First-principles data

With r2SCAN meta-GGA, we obtain for Co6PtSc12 (space group #204) an enthalpy of formation of -0.3 eV/atom.

Calculations on GeInLa4 (space group #15) with r2SCAN meta-GGA yield a mean La Bader volume of 30.9 Å^3, a mean In Bader volume of 42.7 Å^3 and a mean Ge Bader volume of 30.0 Å^3.

Calculations on Sr2Pt2Ge (space group Fdd2) with r2SCAN meta-GGA yield a 4d-projected local density of states at the Fermi level per eV per strontium atom of 0.30, a 5d-projected local density of states at the Fermi level per eV per platinum atom of 0.15, a 4s-projected local density of states at the Fermi level per eV per germanium atom of 0.045 and a 4p-projected local density of states at the Fermi level per eV per germanium atom of 0.33.

With r2SCAN meta-GGA, we obtain for Fe3Rh (space group #71) a distance between nearest iron atoms of 2.53 Å and a Fe–Rh nearest-neighbor distance of 2.54 Å.

Calculations on BaPdTe (space group #109) with r²SCAN+SOC yield an Eg (r2SCAN+SOC) of 0.61 eV.

Calculations on the 193Ir Mössbauer spectrum of MgIrGa2 (space group P21/c) with r2SCAN meta-GGA yield an Ir isomer shift relative to Ir metal of -0.01 mm/s.

Calculations on Al12Mg16Y (space group #160) with r2SCAN meta-GGA yield a number of 4d electrons per yttrium atom in filled states of 2.7, an Y 4d-band center vs. EF (occupied states) of -2.13 eV, a number of 3p electrons per aluminum atom in filled states of 3.0 and an Al 3p-band center vs. EF (occupied states) of -3.22 eV.

Calculations on AuCo4Hf (space group #216) with r2SCAN meta-GGA yield a mean Hf Bader volume of 12.7 Å^3, a mean Co Bader volume of 11.9 Å^3 and a mean Au Bader volume of 19.3 Å^3.